Calculated properties

* Zr3Co8Cu (space group R3m), wavelength: 633, thickness: 10: r2SCAN, from the optical spectrum plasma energy of the free electrons 2.56 eV
* TiCuIn (space group Cmcm): r2SCAN share of sunlight that a flat surface absorbs 47 %, transmittance of daylight through a film 10 nm thick 25 %, plasmonic quality −ε1/ε2 at 633 nm 0.00, reflectance at 633 nm 51 %, mean ε2 of the transitions between bands from 800 to 2500 nm 32.4, mean absorption of a small sphere in water from 700 to 1350 nm 5.3 μm² per μm³